Simulation summary

## CuMnGaSe3 (space group No. 122)
r2SCAN+rVV10 results
ΔHf: -0.67 eV/atom

## LiNi3AlO5 (space group C2/m)
HSE06 results
Young's modulus calculated with HSE06: 286 GPa
shear modulus calculated with the HSE06 hybrid functional: 114 GPa
K_HSE06: 192 GPa
longitudinal acoustic impedance ρv_L: 43.76 MRayl